When the Co4YLu (3 1 1) surface (F-43m) is calculated with r2SCAN, the surface energy σ is 1.69 J/m^2.

We ran r2SCAN on the (01-1) surface of Ca2Sc4O7 (P-1) and found that its surface energy σ is 0.87 J/m^2.

When Sr3C6F5 (P-6m2) is calculated with r2SCAN, the shear modulus G is 56 GPa and the elastic modulus (E) is 145 GPa.

When Al5Ag3Ac2 (P4mm) is calculated with PBEsol, the compression modulus is 80 GPa.